Compound & Space group & Method & Atomic volume [Å^3/atom] \\
\hline
Al2NiO5 & C2/m, no. 12 & r²SCAN+U & 9.8 \\
Cu7O3(AsO4)F5 & Fdd2 & r²SCAN & 10.9 \\